Pb5 Se1 Te4 [R3m] | PBEsol (remark: doubtful: the gap is so narrow that the bands may be inverted) | electron band mass 0.32 m0
Cs2Zn2AsSb [P-6m2] | mBJ | electron band mass 0.12 m0
Cs4 Se1 Te1 [P4/mmm] | PBEsol | electron band mass 0.32 m0
S5 Se1 Te1 Zn7 [Cm] | PBEsol | electron band mass 0.14 m0
Al3 As3 In2 Sb2 [Imm2] | AM05 | electron band mass 0.05 m0
Au2 Ba1 Mg1 O8 V2 [P-3] | r2SCAN | electron band mass 0.84 m0
RbScSbH [P3m1] | WC (remark: doubtful) | electron band mass 2.45 m0
Ag1 Cd1 Ge1 Na1 Se4 [I-4] | LDA | electron band mass 0.10 m0
Be1 Cd1 Se2 [Pmc21] | PBEsol | electron band mass 0.15 m0
Bi1 Sb2 Sc1 Te6 [R3m] | LDA (remark: doubtful) | electron band mass 0.51 m0
Cd1 Cs1 Li1 O2 [P3m1] | optB86b-vdW | electron band mass 0.29 m0
Al4SeS3Cl4 [P3m1] | rSCAN (remark: doubtful) | electron band mass 0.45 m0
Ca2 Se1 Sr1 Te2 [C2/m] | optB88-vdW (remark: doubtful) | electron band mass 0.37 m0
Ga2Al5As2Sb5 [R3m] | r2SCAN | electron band mass 0.12 m0
magnesium gallium selenide [P-42m] | LDA | electron band mass 0.15 m0
Cs1 Na1 O4 Os1 [I-4] | HSE06 | electron band mass 4.59 m0